Computed values

| Crystal | System | Functional | Remark | Result |
|---|---|---|---|---|
| antipolar orthorhombic (Pbca) Hf0.5Zr0.5O2 with Ge on 6.25% of the cation sites | clamped to the polar phase's (111) plane at +2% biaxial strain, in its own lowest orientation, one quasi-random Hf15Zr15Ge2O64 cell | r2SCAN+rVV10 | - | ECN(Ge) 5.1; mean bond distance of Ge to its bonded neighbours 1.914 angstrom; ECN(Hf) 6.8; mean bond distance of Hf to its bonded neighbours 2.146 angstrom; ECN(Zr) 6.7; mean bond distance of Zr to its bonded neighbours 2.158 angstrom |
| Sc–Ti pair (neutral atoms, isolated) | lowest-energy spin-unrestricted solution found | scalar-relativistic r2SCAN | - | difference between the numbers of majority- and minority-spin electrons at 0.5 Å 1; difference between the numbers of majority- and minority-spin electrons at 0.6 Å 1; difference between the numbers of majority- and minority-spin electrons at 0.7 Å 1; difference between the numbers of majority- and minority-spin electrons at 0.8 Å 1; difference between the numbers of majority- and minority-spin electrons at 0.9 Å 1; difference between the numbers of majority- and minority-spin electrons at 1 Å 3 |
| O3 on Cl/Rh(111) at an Cl precoverage of 6.0 atoms/nm² | supercell area of 1.01 nm² | rev-vdW-DF2 | an adsorbed state may be short-lived; it may split as it lands | sum of net atomic Bader charges over the adsorbate -0.75 e; work function change upon adsorption, ΔΦ 0.41 eV; harmonic ν_max of the adsorbate 787 cm-1 |
| an isolated pair of neutral Br and Hf atoms | lowest electronic state found, relative to the separate atoms | scalar-relativistic r2SCAN | not checked against measurements | energy relative to the separated atoms at R = 0.35 Å 8637.9 eV; energy relative to the separated atoms at R = 0.4 Å 5873.8 eV; energy relative to the separated atoms at R = 0.45 Å 4134.3 eV; energy relative to the separated atoms at R = 0.5 Å 2974.9 eV; energy relative to the separated atoms at R = 0.6 Å 1563.2 eV; energy relative to the separated atoms at R = 0.7 Å 866.4 eV |